Simulation summary

crystal & case & functional & remark & transition-state Bader charge of the reacting tantalum atom [e] & transition-state Bader charge of the reacting nitrogen atom [e] & transition-state Bader charge of the reacting oxygen atom [e] & transition-state Bader charge of the reacting hydrogen atom [e] \\
\hline
α-Al$_{2}$O$_{3}$(0001) hydroxylated to 15.3 bridging OH/nm² & reaction O-Ta(NMe2)4* + H2O → O-Ta(NMe2)3(OH)* + HNMe2 (co-reactant's ligand exchange; following O-H* + Ta(NMe2)5 → O-Ta(NMe2)4* + HNMe2; the grafted Ta is bonded to one O of the surface), 1.37 nm² cell & r2SCAN+rVV10 & charges from the smooth valence density & 2.74 & -1.27 & -1.34 & 0.64 \\